Calculated properties

Calculations on In2AlP2As (P3m1) with r2SCAN yield a hole effective mass (harmonic mean over directions) of 0.215 m_0.

With HSE06, we obtain for Sc3SiSe2 (Immm) an atomic volume of 20 Å³/atom.

With r2SCAN, we obtain for CdBe7S5Se3 (P3m1) (+1.5% biaxial strain in the (0001) plane, other dimensions held) a mean NN distance of 2.175 angstrom, a minimum first-shell distance around Be of 2.092 angstrom and a maximum first-shell Be–neighbour separation r_max of 2.246 angstrom.

Calculations on CaIn4Bi2 (C2/m) with PBEsol yield a B0 of 44 GPa.

Calculations on Li2GeSSe2 (Imm2) with optB88-vdW yield a CBM effective mass of 0.39 m_0.

Calculations on HfZrV2Ge2 (I4mm) with BLYP yield a N(E) within ~0.2 eV of EF of 0.580 states/eV per atom.

Calculations on Pd7In (Fm-3m) with PBEsol yield an enthalpy of formation of -0.2 eV atom⁻¹.

Calculations on YPtSn (P63mc) with HSE06 yield a N(E) within ~0.2 eV of EF of 0.634 states/eV per atom.